First-principles data

## bare Cu(111) vs. methylated amorphous SiO2 standing in for SiOCH, σ(Si-CH3) = 2.8 nm⁻², σ(OH) = 1.4 nm⁻², initial uptake of triethylaluminium after the inhibitor (dimethylamino)trimethylsilane (100 Pa; a full layer wherever it stays), precursor at 10 Pa
transition-state theory on optB88-vdW//r2SCAN+rVV10 (no better than guessing on published processes) results
remark: r2SCAN+rVV10 missed its lab check on sticking probabilities; first steps on ideal surfaces, not a film's selectivity; one patch of a glass that a learned potential made; the limits are for a further step that takes 1 s or no time; the slab may have a lower form; this approach missed its lab check on selectivity; uptake on Cu(111) may be too high
lower limit of log10 r_uptake(Cu(111)) − log10 r_uptake(SiOCH) at 150 °C: 9.7
lower limit of log10 r_uptake(Cu(111)) − log10 r_uptake(SiOCH) at 250 °C: 8.1
lower limit of log10 r_uptake(Cu(111)) − log10 r_uptake(SiOCH) at 350 °C: 7.0
upper limit of log10 of the uptake rate on Cu(111) over that on SiOCH at 150 °C: 11.6
upper limit of log10 of the uptake rate on Cu(111) over that on SiOCH at 250 °C: 10.6
upper limit of log10 of the uptake rate on Cu(111) over that on SiOCH at 350 °C: 9.9